Calculated properties

surface reaction Ru(C2H5)Cl3* + H* ⟶ RuCl3* + C2H6* on the Al/Ru-terminated RuAl(110) slab / optB88-vdW//rev-vdW-DF2 (remark: this method puts whole depositions too far uphill) / ΔE_rxn (species adsorbed separately) 0.49 eV
reaction AlH2(iPr-amd)* → AlH2* + iPr-amd* on Al/Cu-terminated θ-CuAl2(101), iPr-amd: N,N'-diisopropylacetamidinate / RPBE//rev-vdW-DF2 (remark: this method puts whole depositions too far uphill) / ΔE_rxn (species adsorbed separately) 0.25 eV
clean GaAs(001)-c(4×4)β, reaction NH2N(CH3)2(g) → NH2* + N(CH3)2* (dissociative adsorption) at the two atoms of one dimer (bare As and bare As), the dimer is the middle one of its block, 1.28 nm² cell / HSE06-D3(BJ)//r2SCAN+rVV10 (remark: not checked against measurements; other bonds change too) / energy change on going from the separated reactants to the product -0.10 eV
hydroxylated rutile SnO2(110) with 4.7 terminal OH and 4.7 bridging OH per nm², reaction O-H* + O-SnMe3* → (O)2SnMe2* + CH4 (later ligand exchange; following O-H* + SnMe4 → O-SnMe3* + CH4; the grafted Sn is bonded to one O of the surface), 1.29 nm² cell / ωB97M-V//r2SCAN+rVV10 (remark: not checked against measurements; sensitive to the slab's thickness) / net reaction energy to the desorbed, separated products -0.11 eV / reaction energy to the adsorbed products, before desorption -0.28 eV / E_des (product) 0.17 eV
reaction Mo(CH3C(CH2)(CH3)N)((CH3)3CN)(N(CH3)2)2* → Mo((CH3)3CN)(N(CH3)2)2* + CH3C(CH2)(CH3)N* on Mo/Si-terminated tetragonal MoSi2(110) / rev-vdW-DF2 (remark: this method puts whole depositions too far uphill) / ΔE_rxn (species adsorbed separately) -1.33 eV
reaction RuO(cymene)* → Ru(cymene)* + O* on Ru(10-15) precovered with 8.9 O per nm², 1.69 nm² cell, cymene: p-cymene / rev-vdW-DF2 (remark: this method puts whole depositions too far uphill; the layer rearranges into a higher form than its reference, and a lower one may exist; the layer rearranges into a lower form than its reference; the layer has a lower arrangement that the search missed; the search may have missed a lower arrangement of the layer) / ΔE_rxn (species adsorbed separately) -0.89 eV
CH3CHCH(ads) → CH3CCH(ads) + H(ads) on Al-terminated D023-ZrAl3(110) / r2SCAN+rVV10//rev-vdW-DF2 (remark: not checked against measurements) / ΔE_rxn (species adsorbed separately) -0.15 eV
CCHCC* dissociation into CHC* and C2* on Ir(100) / RPBE//rev-vdW-DF2 (remark: not checked against measurements) / ΔE_rxn (species adsorbed separately) 0.13 eV
surface reaction CH3OH_ads → CH2OH_ads + H_ads on Mo(110) with 4.5 × 10¹⁴ cm⁻² of preadsorbed N(CH3)2, 1.12 nm² cell / optB88-vdW//rev-vdW-DF2 (remark: not checked against measurements; the layer rearranges into a higher form than its reference, and a lower one may exist) / ΔE_rxn (species adsorbed separately) -0.34 eV
bare InAs(110), etch step (*As)2(*AsCl)InCl → the surface without it + InCl(g) (InCl leaving; once the site has reacted with 1 Cl2), 1.57 nm² cell / RPBE//r2SCAN+rVV10 (remark: not checked against measurements; it's only for a move to another site; other bonds change too) / reaction energy to the adsorbed products, before desorption 0.91 eV
Al(CH3)3* → Al(CH3)2* + CH3* on the (110) face of IrAl, Al/Ir-terminated, with 9.8 F nm⁻² preadsorbed, 1.02 nm² cell / RPBE//rev-vdW-DF2 (remark: this method puts whole depositions too far uphill; the surface itself rearranges; the layer rearranges into a higher form than its reference, and a lower one may exist; an adsorbed state may be short-lived; it may split as it lands; the layer has a lower arrangement that the search missed; the search may have missed a lower arrangement of the layer; may include a further rebuilding of the surface) / ΔE_rxn (species adsorbed separately) -1.25 eV
otherwise pristine Si(001)-2×1 surface except for one Ge atom located just underneath the site, reaction SiH3* → SiH2* + H* (decomposition of an adsorbed fragment; the group's H moves to a surface Si atom that is three or more bonds from its site) at the two atoms of one dimer (Si-SiH3 and Si-H), 2.36 nm² cell / HSE06-D3(BJ)//r2SCAN+rVV10 (remark: not checked against measurements; a bare dimer is flat rather than buckled in some state) / reaction energy ΔE 0.61 eV / reaction energy for forming the product at the most favourable site found -0.89 eV
hydrogen-passivated Ge(100)-2×1 surface with one hydrogen atom on each dimer atom, etch step (*Ge)2(*GeH)Ge• + PF5(g) → (*Ge)2(*GeH)GeF + PF4(g) (the dangling bond taking F from PF5), 1.28 nm² cell / RPBE//r2SCAN+rVV10 (remark: not checked against measurements; other bonds change too) / reaction energy from separated reactants to separated products 0.46 eV / energy of reaction from infinitely separated reactants to surface-bound products prior to desorption 0.46 eV / energy required to desorb the volatile reaction product 0.00 eV
(0001)-oriented beta-Si3N4 with surface concentrations of 6.0 NH2/nm2 and 6.0 NH/nm2, reaction N-SiH2Cl* + N → N-SiHCl* + NH (hydrogen abstraction by a radical; following N-H* + SiH2Cl2 → N-SiH2Cl* + HCl; the grafted Si is bonded to one NH of the surface), 1.50 nm² cell / RPBE//r2SCAN+rVV10 (remark: not checked against measurements) / reaction energy from separated reactants to separated products 0.04 eV / net energy change for adsorption plus surface reaction, starting from separated reactants and excluding product desorption 0.06 eV / energy cost of releasing the product molecule from the surface into the gas phase -0.02 eV
α-cristobalite SiO2(101) slab with 4.9 single Si–OH groups per square nanometer of surface, reaction O-Pd(acac)* + HCOOH → O-Pd(O2CH)* + Hacac (co-reactant's ligand exchange; following O-H* + Pd(acac)2 → O-Pd(acac)* + Hacac; the grafted Pd is bonded to one O and one OH of the surface), 1.63 nm² cell / HSE06-D3(BJ)//r2SCAN+rVV10 (remark: not checked against measurements; other bonds change too) / reaction energy from separated reactants to separated products 1.08 eV / energy cost of releasing the product molecule from the surface into the gas phase 0.57 eV
NiCl2* + Zn* → NiCl* + ZnCl* on Ni(111) / RPBE//rev-vdW-DF2 (remark: this method puts whole depositions too far uphill) / ΔE_rxn (species adsorbed separately) -0.14 eV
Hf2Si2O5N2 glass, reaction Hf-O + NH3 → Hf-NH2 + H-O of one molecule with one Hf-O bond, at one 2.33 Å bond picked as typical, with the attacked Hf bonded to 5 O and 2 N, and the leaving O to 1 Si and 2 Hf at angles of 87° and 108° to the bond / rev-vdW-DF2 on r2SCAN+rVV10 geometries (remark: the same calculation in r2SCAN+rVV10 missed its lab check on reaction energies; a learned potential made the glass; other bonds change too; the search is unsure in glasses with a metal; the attacked bond doesn't fully break) / net reaction energy E_rxn (reference: molecule in vacuum and empty glass matrix, negative values favorable) 1.17 eV
the reaction Rh(chd)* → Rh(cyclo[CH2CHCHCHCHCH])* + H* on Rh(100), chd: 1,3-cyclohexadiene / rev-vdW-DF2 (remark: this method puts whole depositions too far uphill; a bond is so stretched that an adsorbate may be little more than its pieces) / ΔE_rxn (species adsorbed separately) -0.57 eV
surface reaction Hf(NH3)Cl2(ads) → Hf(HCl)(NH2)Cl(ads) on HfN(100) with Hf/N termination / r2SCAN+rVV10//rev-vdW-DF2 (remark: this method puts whole depositions too far uphill) / ΔE_rxn (species adsorbed separately) 1.65 eV
La2Si2O7 glass, reaction Si-O + HF → Si-F + H-O of one molecule with one Si-O bond, at one 1.66 Å bond picked as typical, with the attacked Si bonded to 4 O, and the leaving O to 2 Si at an angle of 118° to the bond / r2SCAN on r2SCAN+rVV10 geometries (remark: the same calculation in r2SCAN+rVV10 missed its lab check on reaction energies; a learned potential made the glass; other bonds change too; the search is unsure in glasses with a metal; the attacked bond doesn't fully break) / net reaction energy E_rxn (reference: molecule in vacuum and empty glass matrix, negative values favorable) 0.69 eV
BSG oxide with a 4:15 B-to-Si atomic ratio (simulation cell Si30B8O72), reaction Si-O + HCl → Si-Cl + H-O of one molecule with one Si-O bond, at one 1.61 Å bond picked as typical, with the attacked Si bonded to 4 O, and the leaving O to 2 Si at an angle of 144° to the bond / r2SCAN on r2SCAN+rVV10 geometries (remark: the same calculation in r2SCAN+rVV10 missed its lab check on reaction energies; the glass is a bond-switching model) / net reaction energy E_rxn (reference: molecule in vacuum and empty glass matrix, negative values favorable) 1.11 eV
InN(0001) surface with spectator H adatoms away from the reaction site, reaction Ga(CH3)3(g) + NH2* → NH(Ga(CH3)2)* + CH4(g) (exchange with a surface group; the two bonds swap partners) at a surface In atom, H on three top atoms in four, a neighbouring In bears H, 1.30 nm² cell / rev-vdW-DF2//r2SCAN+rVV10 (remark: not checked against measurements; other bonds change too; the surface rearranged as it relaxed) / reaction energy from separated reactants to separated products -0.60 eV / E_rxn with the gaseous product still adsorbed, relative to the separated reactants -0.72 eV / E_des (product) 0.11 eV
decomposition of adsorbed CH3CH2CH to adsorbed CH3CH2C and adsorbed H on silicon-terminated HfSi(210) (indexed with b < c < a) / rev-vdW-DF2 (remark: not checked against measurements) / ΔE_rxn (species adsorbed separately) 0.40 eV
Cl-covered W(110) (5.3 Cl atoms per nm² on the terrace), etch step *WOCl2 + *Cl → WOCl3(g) (the W is an adatom, and takes Cl from the terrace), 1.13 nm² cell / RPBE//r2SCAN+rVV10 (remark: not checked against measurements) / reaction energy to the adsorbed products, before desorption -0.03 eV